At the r2SCAN+rVV10 level, the band of the rock of CH3 bonded to In (the higher in wavenumber of 2 such; 2 modes per cell) at the reacting site after the step O-H* + InMe3 → O-InMe2* + CH4 on hydroxylated m-HfO$_2$($\bar{1}$11) surface (OH coverage: 2.3 nm⁻² terminal, 2.3 nm⁻² bridging) (computational cell 1.3 nm² in area) (remark: such values missed their lab check in r2SCAN+rVV10; noisy force constants; the product may have lower forms) shows an intensity-weighted band center in the harmonic approximation of 722 cm⁻¹ and a harmonic frequency ω of the deuterated analog (D for H) of 549 cm⁻¹.